r²SCAN run on Ba-Pt-Ga compound Ba2Pt3Ga in #25 finished: field gradient Vzz (Ga) = 14.1 ×10²¹ V/m², field gradient's asymmetry (Ga) = 0.23, quadrupole coupling size (Ga) = 58.3 MHz, highest NQR line (Ga) = 29.4 MHz
r2SCAN+rVV10 run on cesium copper neptunium sulfide (CsCuNpS3) in #63 finished: field gradient Vzz (Cs) = 7.02 ×10²¹ V/m², field gradient's asymmetry (Cs) = 0.74, quadrupole coupling size (Cs) = 0.583 MHz, highest NQR line (Cs) = 0.117 MHz, field gradient Vzz (Cu) = 0.80 ×10²¹ V/m², field gradient's asymmetry (Cu) = 0.12
r²SCAN run on magnesium palladium oxide (Mg2Pd3O8) in #12 finished: field gradient Vzz (Mg) = 0.78 ×10²¹ V/m², field gradient's asymmetry (Mg) = 0.19, quadrupole coupling size (Mg) = 3.77 MHz, highest NQR line (Mg) = 1.12 MHz
r²SCAN run on yttrium iridium boride (Y2IrB10) in #55 finished: field gradient Vzz (Y) = 3.08 ×10²¹ V/m², field gradient's asymmetry (Y) = 0.18